trigonal As3 Ga2 In4 P3 (P3m1)
functional: hybrid DFT (HSE06)
enthalpy of formation: -0.36 eV/atom

monoclinic As3 Cu2 P1 Sn2 Y2 (Cm)
functional: DFT (r2SCAN)
enthalpy of formation: -0.69 eV/atom

trigonal Be3 S5 Se3 Zn5 (P3m1)
functional: PET-OMat-S+D3(BJ) (machine-learned potential)
enthalpy of formation: -0.81 eV/atom

monoclinic Al2 Br1 Cu1 Se3 (Cm)
functional: DFT-PBEsol
enthalpy of formation: -0.75 eV/atom

monoclinic Cl1 I3 Sb4 Te4 (Cm)
functional: rVV10
enthalpy of formation: -0.44 eV/atom

orthorhombic Na1 P1 S3 (Immm)
functional: DFT (r2SCAN)
enthalpy of formation: -0.67 eV/atom

orthorhombic In2 Mo1 O8 Sb1 (Cmmm)
functional: DFT-PBEsol
remark: not the ground state
enthalpy of formation: -1.67 eV/atom

cubic Al2 Cu1 Ir1 (Fm-3m)
functional: r2SCAN+rVV10
enthalpy of formation: -0.62 eV/atom

Heusler HfPd2Sn
functional: DFT (r2SCAN)
enthalpy of formation: -0.71 eV/atom

monoclinic Hg1 Mg4 O6 Zn1 (C2/m)
functional: optB86b-vdW
remark: doubtful: it includes the strain energy of another functional's geometry
enthalpy of formation: -2.21 eV/atom

trigonal Hf1 S2 Se4 Zr2 (P3m1)
functional: r2SCAN+rVV10
enthalpy of formation: -1.67 eV/atom

PdNiSb (F-43m)
functional: MS1
enthalpy of formation: -0.28 eV/atom

rhombohedral zinc(II) oxide (ZnO) (R3m)
functional: BEEF-vdW
enthalpy of formation: -1.49 eV/atom
lab value: ZnO (zincite, P63mc): formation enthalpy = -348.3 kJ/mol (298 K)

SrCuSi (P63/mmc)
functional: PET-MAD-S 1.6 (machine-learned potential)
enthalpy of formation: -0.39 eV/atom

Pb2CaSbBr2Cl (P4/mmm)
functional: optB88-vdW
enthalpy of formation: -1.15 eV/atom

orthorhombic Fr1 Nb1 S2 Se2 Tl2 (Fmm2)
functional: DFT (r2SCAN)
enthalpy of formation: -0.98 eV/atom

Y2AgGa (Amm2)
functional: hybrid DFT (HSE06)
enthalpy of formation: -0.51 eV/atom

Ta2RuAl (Immm)
functional: WC
enthalpy of formation: -0.31 eV/atom

tetragonal Al2 Cu2 Pd2 Ti1 Zr1 (P-4m2)
functional: PET-MAD-S 1.6 (machine-learned potential)
enthalpy of formation: -0.60 eV/atom

tetragonal Ca1 O2 Pb1 S1 (P4mm)
functional: LAK
enthalpy of formation: -1.73 eV/atom

orthorhombic Al1 Co3 Mn2 (Cmmm)
functional: r2SCAN+rVV10
enthalpy of formation: -0.31 eV/atom

LiNbO3-type zinc metagermanate (R3c)
functional: DFT (r2SCAN)
enthalpy of formation: -1.73 eV/atom

Zr3HfSi4 (Pm)
functional: DFT-PBEsol
enthalpy of formation: -1.00 eV/atom

orthorhombic Mg1 O6 Pd3 (Cmmm)
functional: r2SCAN+rVV10
enthalpy of formation: -1.10 eV/atom